Calculated properties

* Sc-Zr-Cu compound ScZr3Cu4 [P4/mmm, No. 123], (110) slab, 9.1 Å thin film: HSE06 work function 3.59 eV
* AgAl [Fd-3m], (001) surface, 10.0 Å film: PBEsol work function 4.46 eV
* Ti2Rh3 [I4/mmm], (001) surface, 7.5 Å film: PBEsol work function 4.50 eV
* La2Pd6P, (0001) film, about 11 Å thick (on the ordered crystal's own axes), with Pt for the outermost Pd: TASK work function 3.93 eV